Crystal & Space group & Case & Functional & Remark & Result \\
\hline
monoclinic Co1 Hf1 Nb1 Si2 & C2/m & - & r2SCAN & - & electronic DOS in a window of about ±0.4 eV centered on the Fermi energy 0.537 states/eV per atom \\
orthorhombic Si3 Zr5 & Fmmm & hafnium-for-zirconium substitution (14-fold site), site fraction 1/20 & LDA & doubtful: it includes the strain energy of another functional's geometry & energy of substitution 0.13 eV \\
orthorhombic Ca2 Pd2 Si1 & Fdd2 & tantalum-for-calcium substitution, site fraction 1/12 & PBEsol & - & electronic DOS in a window of about ±0.4 eV centered on the Fermi energy 0.524 states/eV per atom \\
hexagonal Ba1 Cu2 Pt3 & P6/mmm & neutral hydrogen in an interstitial position, 36-atom supercell, elemental reference states & PBEsol & - & E$_f$ 0.02 eV \\
tetragonal Mg1 Mo2 Si2 & P4/mbm & titanium-for-molybdenum substitution, site fraction 1/12 & r2SCAN & - & electronic DOS in a window of about ±0.4 eV centered on the Fermi energy 0.234 states/eV per atom \\
monoclinic Ca2 Ru1 Si2 & C2/m & - & r2SCAN & - & electronic DOS in a window of about ±0.4 eV centered on the Fermi energy 0.490 states/eV per atom \\
(110) tetragonal ordered FeGe$_{0.5}$Si$_{0.5}$ surface & P4/mmm & 9.9 Å thick & HSE06 & - & workfunction 4.81 eV \\
Ta7Rh6 & R-3m & - & MVS & - & theoretical electronic band gap 0.00 eV \\
(010) monoclinic Ag1 Ni3 Sb1 Sn2 surface & Cm & 4.1 Å thick & r2SCAN & - & specific surface energy 0.96 J/m2 \\
rock-salt SnAs & Fm-3m & (110) surface, 4.0 Å film & PBEsol & - & electronic DOS in a window of about ±0.2 eV centered on the Fermi energy 0.788 states/eV per atom \\
hexagonal Al3 Ni1 Ti2 & P6$_3$/mmc & - & r2SCAN+SOC & - & net spin moment 0.42 Bohr magnetons per atom \\
triclinic C1 O4 Si1 & P1 & - & WC & - & average electron effective mass 1.21 m0 \\
(110) tetragonal Cu1 Mo2 Ru1 surface & P4mm & 9.0 Å thick & PBEsol & - & theoretical electronic band gap 0.00 eV \\
orthorhombic Ga1 S4 Se2 Ta4 Te2 & Imm2 & - & PBEsol & - & compression modulus 69 GPa \\
monoclinic Au1 Mn1 Se4 & P2/m & bromine-for-selenium substitution (next to 2 Au and 1 Mn), 12.5% Br substitution & PBEsol & - & lattice parameter a 4.936 angstrom; cell parameter along the b axis 3.606 angstrom; unit-cell edge length c 7.056 angstrom; mean dopant-site bond length (CN = 3) 2.614 angstrom; atomic volume change ΔΩ/Ω$_0$ 0.624 % \\
tetragonal As1 Ba1 Ru1 & P4/nmm & - & HISS & - & theoretical electronic band gap 0.00 eV \\
Ag2SiSTe2 & Cmc21 & - & r2SCAN & - & average electron effective mass 0.17 m0 \\
(11$\bar{2}$0) trigonal Cl6 Ir1 Mg1 Rb1 surface & P312 & 6.3 Å thick & TASK & - & conduction band minimum below the vacuum level 5.04 eV \\
NbVC & C2/m & neutral V-on-Nb antisite, 36-atom cell & LDA & - & electronic DOS in a window of about ±0.4 eV centered on the Fermi energy 0.658 states/eV per atom \\
HfIrRhSn & I-4m2 & Fe substituting for Ir, 20% Fe & r2SCAN & doubtful: the average over energy may be far from the value at the Fermi level itself, and can even change the other way & electronic DOS in a window of about ±0.4 eV centered on the Fermi energy 0.319 states/eV per atom \\
(100) orthorhombic La7 Sr1 surface & Immm & 9.2 Å thick & HSE06 & - & workfunction 2.78 eV \\
(110) tetragonal Al5 Co4 Fe1 surface & P4/mmm & 4.0 Å thick & r2SCAN & doubtful & specific surface energy 2.13 J/m2 \\
orthorhombic Si1 Ti5 & Cmmm & manganese-for-titanium substitution (site 1 of 3), site fraction 1/30 & PBEsol & - & energy of substitution 0.40 eV \\
Pd & Fm-3m & Cu substituting for Pd, 1 in 27 & PBEsol & - & energy of substitution -0.25 eV \\
monoclinic Al2 In1 N6 Sc3 & Cm & neutral antisite aluminum on the scandium sublattice (site 3 of 3), 36-atom supercell, elemental reference states & PBEsol & - & E$_f$ 1.87 eV \\
Rb3K2CuAs2 & R-3m & - & r2SCAN+D4+SOC & - & ΔH$_f$ -0.42 eV atom⁻¹ \\
trigonal Ba1 O8 P2 Y1 & P$\bar{3}$m1 & chlorine-for-oxygen substitution (1-fold site), site fraction 1/24 & LDA & doubtful: it includes the strain energy of another functional's geometry & energy of substitution -0.72 eV \\
(001) monoclinic Ag1 F4 Pd1 surface & P2$_1$/c & 8.4 Å thick & r2SCAN+SOC & doubtful: a missing or small moment may come from starting with too little spin, or none & electronic DOS in a window of about ±0.2 eV centered on the Fermi energy 0.668 states/eV per atom \\
V2FePt6 & P-62m & (10-10) surface, 12.7 Å film & PBEsol & not the ground state; doubtful: the cells may be in different spin or electronic states, so their differences needn't come from the stated change & net spin moment 0.32 Bohr magnetons per atom \\
orthorhombic Ag1 Ca2 Si3 & Fmmm & platinum-for-silver substitution, site fraction 1/4 & rev-vdW-DF2 & - & energy of substitution -1.90 eV \\
monoclinic Si4 Ta3 Ti3 & C2 & indium-for-silicon substitution (site 3 of 3), site fraction 1/12 & HSE06 & doubtful: it includes the strain energy of another functional's geometry & energy of substitution 2.88 eV \\
Ti2CAs & R-3m & (11-20) surface, 6.3 Å film & HSE06 & - & workfunction 4.11 eV \\